Computed values

[r2SCAN] ordered Hf0.5Ti0.5C (10-14) (space group No. 166) (remark: on (10−14), O next to Hf, H to C and Hf): activation barrier Ea for H2O(ads) dissociation calculated with the r2SCAN functional = 0.30 eV, r2SCAN TS energy for H2O dissociation relative to the gas-phase molecule and clean surface = -0.461 eV
[r2SCAN] MnGa2 (space group P4/mmm), (100) surface (remark: on (100), next to Mn): activation barrier Ea for H2O(ads) dissociation calculated with the r2SCAN functional = 0.90 eV, r²SCAN barrier height Eb for dissociative chemisorption of gaseous H2O = 0.61 eV, r2SCAN TS energy for H2O dissociation relative to the gas-phase molecule and clean surface = 0.613 eV
[r2SCAN] Ru2Mg3La3 (001) (space group No. 123) (remark: on the La side of (001), O next to La, H to La and Ru): activation barrier Ea for H2O(ads) dissociation calculated with the r2SCAN functional = 0.34 eV, r2SCAN TS energy for H2O dissociation relative to the gas-phase molecule and clean surface = -0.399 eV, E_ads(dissociated H2O, adjacent fragments, r2SCAN) = -2.38 eV
[r2SCAN] stannite Cu2HgSnSe4 (space group I-42m), (001) surface (remark: on (001), O next to Cu, H to Se): activation barrier Ea for H2O(ads) dissociation calculated with the r2SCAN functional = 1.84 eV, r²SCAN barrier height Eb for dissociative chemisorption of gaseous H2O = 1.48 eV, E_ads(dissociated H2O, adjacent fragments, r2SCAN) = 1.37 eV, r2SCAN TS energy for H2O dissociation relative to the gas-phase molecule and clean surface = 1.484 eV
[r2SCAN] BiInNb6 (100) (space group No. 200) (remark: on the Nb side of (100), nearest to Nb): activation barrier Ea for H2O(ads) dissociation calculated with the r2SCAN functional = 0.22 eV, r2SCAN TS energy for H2O dissociation relative to the gas-phase molecule and clean surface = -0.707 eV
[r2SCAN] HfZrN (space group Pmn21), (011) surface (remark: on the Zr side of (011), next to Zr): activation barrier Ea for H2O(ads) dissociation calculated with the r2SCAN functional = 0.04 eV, r2SCAN TS energy for H2O dissociation relative to the gas-phase molecule and clean surface = -1.116 eV
[r2SCAN] AgCa (010) (space group No. 63) (remark: on (010), O next to Ca, H to Ag): activation barrier Ea for H2O(ads) dissociation calculated with the r2SCAN functional = 0.22 eV, r2SCAN TS energy for H2O dissociation relative to the gas-phase molecule and clean surface = -0.535 eV
[r2SCAN] Zn4AuRh3 (001) (space group No. 47) (remark: on the RhZn side of (001), O next to Rh and Zn, H to Rh): activation barrier Ea for H2O(ads) dissociation calculated with the r2SCAN functional = 0.79 eV, r²SCAN barrier height Eb for dissociative chemisorption of gaseous H2O = 0.42 eV, E_ads(dissociated H2O, adjacent fragments, r2SCAN) = -0.36 eV, r2SCAN TS energy for H2O dissociation relative to the gas-phase molecule and clean surface = 0.419 eV
[r2SCAN] Cu7Au (space group Fm-3m), (111) surface (remark: on the Cu side of (111), next to Cu): activation barrier Ea for H2O(ads) dissociation calculated with the r2SCAN functional = 1.12 eV, r²SCAN barrier height Eb for dissociative chemisorption of gaseous H2O = 0.80 eV, E_ads(dissociated H2O, adjacent fragments, r2SCAN) = -0.40 eV, r2SCAN TS energy for H2O dissociation relative to the gas-phase molecule and clean surface = 0.805 eV
[r2SCAN] AgCu2 (001) (space group No. 139) (remark: on the first side of (001), next to Ag): activation barrier Ea for H2O(ads) dissociation calculated with the r2SCAN functional = 1.39 eV, r²SCAN barrier height Eb for dissociative chemisorption of gaseous H2O = 1.14 eV, E_ads(dissociated H2O, adjacent fragments, r2SCAN) = 0.60 eV, r2SCAN TS energy for H2O dissociation relative to the gas-phase molecule and clean surface = 1.14 eV
[r2SCAN] Ta4NbC4 (space group I4/m), (001) surface (remark: on (001), nearest to Ta): activation barrier Ea for H2O(ads) dissociation calculated with the r2SCAN functional = 0.58 eV, r2SCAN TS energy for H2O dissociation relative to the gas-phase molecule and clean surface = -0.119 eV
[r2SCAN] Ti4C3N (space group Pm-3m), (100) surface (remark: on the Ti2CN side of (100), O next to Ti, H to C and Ti): activation barrier Ea for H2O(ads) dissociation calculated with the r2SCAN functional = 0.42 eV, r2SCAN TS energy for H2O dissociation relative to the gas-phase molecule and clean surface = -0.156 eV
[r2SCAN] AlTa3 (100) (space group No. 223) (remark: on (100), next to Ta): activation barrier Ea for H2O(ads) dissociation calculated with the r2SCAN functional = 0.25 eV, r2SCAN TS energy for H2O dissociation relative to the gas-phase molecule and clean surface = -0.77 eV, E_ads(dissociated H2O, adjacent fragments, r2SCAN) = -3.02 eV
[r2SCAN] MoZrN (001) (space group No. 129) (remark: on (001), O next to Zr, H to N and Zr): activation barrier Ea for H2O(ads) dissociation calculated with the r2SCAN functional = 0.25 eV, r2SCAN TS energy for H2O dissociation relative to the gas-phase molecule and clean surface = -0.41 eV
[r2SCAN] Mo2TiB2 (201) (space group No. 127) (remark: on (201), nearest to B and Ti): activation barrier Ea for H2O(ads) dissociation calculated with the r2SCAN functional = 0.41 eV, E_ads(dissociated H2O, adjacent fragments, r2SCAN) = -2.18 eV, r2SCAN TS energy for H2O dissociation relative to the gas-phase molecule and clean surface = -0.552 eV
[r2SCAN] Nb2WMo2 (space group Cmcm), (010) surface (remark: on (010), nearest to Mo and Nb): activation barrier Ea for H2O(ads) dissociation calculated with the r2SCAN functional = 0.29 eV, E_ads(dissociated H2O, adjacent fragments, r2SCAN) = -2.83 eV, r2SCAN TS energy for H2O dissociation relative to the gas-phase molecule and clean surface = -0.367 eV
[r2SCAN] Mn5Ge3 (0001) (space group No. 193) (remark: on (0001), O next to Mn, H to Ge and Mn): activation barrier Ea for H2O(ads) dissociation calculated with the r2SCAN functional = 0.90 eV, r²SCAN barrier height Eb for dissociative chemisorption of gaseous H2O = 0.24 eV, r2SCAN TS energy for H2O dissociation relative to the gas-phase molecule and clean surface = 0.244 eV
[r2SCAN] NiMoTi3 (010) (space group No. 63) (remark: on (010), nearest to Ti): activation barrier Ea for H2O(ads) dissociation calculated with the r2SCAN functional = 0.15 eV, r2SCAN TS energy for H2O dissociation relative to the gas-phase molecule and clean surface = -0.706 eV
[r2SCAN] NaSrFe4As4 (space group Cmmm), (010) surface (remark: on (010), O next to Na and Sr, H to As, Na and Sr): activation barrier Ea for H2O(ads) dissociation calculated with the r2SCAN functional = 0.43 eV, r2SCAN TS energy for H2O dissociation relative to the gas-phase molecule and clean surface = -0.42 eV
[r2SCAN] SnHgCu2Te4 (001) (space group No. 121) (remark: on (001), O next to Cu, H to Te): activation barrier Ea for H2O(ads) dissociation calculated with the r2SCAN functional = 1.70 eV, r²SCAN barrier height Eb for dissociative chemisorption of gaseous H2O = 1.34 eV, E_ads(dissociated H2O, adjacent fragments, r2SCAN) = 1.34 eV, r2SCAN TS energy for H2O dissociation relative to the gas-phase molecule and clean surface = 1.337 eV
[r2SCAN] Mn3Ge5 (space group P-4n2), (001) surface (remark: on (001), O next to Mn, H to Ge): activation barrier Ea for H2O(ads) dissociation calculated with the r2SCAN functional = 1.06 eV, r²SCAN barrier height Eb for dissociative chemisorption of gaseous H2O = 0.41 eV, r2SCAN TS energy for H2O dissociation relative to the gas-phase molecule and clean surface = 0.413 eV
[r2SCAN] Ti5CN4 (10-110) (space group No. 166) (remark: on (1 0 −1 10), O next to Ti, H to N and Ti): activation barrier Ea for H2O(ads) dissociation calculated with the r2SCAN functional = 0.41 eV, r2SCAN TS energy for H2O dissociation relative to the gas-phase molecule and clean surface = -0.195 eV
[r2SCAN] CuGe2As3 (101) (space group No. 9) (remark: on the second side of (101), O next to Ge, H to As): activation barrier Ea for H2O(ads) dissociation calculated with the r2SCAN functional = 0.51 eV, r2SCAN TS energy for H2O dissociation relative to the gas-phase molecule and clean surface = -0.159 eV, E_ads(dissociated H2O, adjacent fragments, r2SCAN) = -1.10 eV